First-principles data

* In3Al2PAs4 (space group R3m): PBEsol isotropic aggregate VS 2.594 km/s, ΘD (elastic) 292.9 K
* Y2CN2O2 (space group P-3m1): TM E_form -2.26 eV/atom
* La2CuSi (space group Pmm2): PET-OMat-S (machine-learned potential) minimum optical phonon frequency ω_min at the Γ point (imaginary modes negative) 41.12 1/cm
* Al4PAs3 (space group P-4m2), +3% biaxial strain in the (001) plane: r²SCAN+D3(BJ) calculated Eg^dir 1.511 eV
* CaMg2H6 (space group P4/mmm), +2.4% biaxial strain parallel to (110): r2SCAN calculated Eg^dir 2.900 eV
* Mg2LuNbO6 (space group R3): PBEsol static dielectric constant 18.0
* ZnAsInS4 (space group Imma): PBEsol ΘD (elastic) 312.0 K
* CuAgHgSnSe2Te2 (space group C2), -0.8% biaxial strain parallel to (010): r2SCAN volume 29.0 Å³/atom
* ScInO3 (space group R-3): GW (G0W0@r²SCAN) calculated E_gap 4.98 eV
* Y4Te3SeS3 (space group C2): TM effective mass of electrons 0.41 mₑ
* TaV2Ru (space group F-43m): r2SCAN E_form -0.28 eV/atom
* Pb3SSe2 (space group C2/m): SOGGA volume 27.1 Å³/atom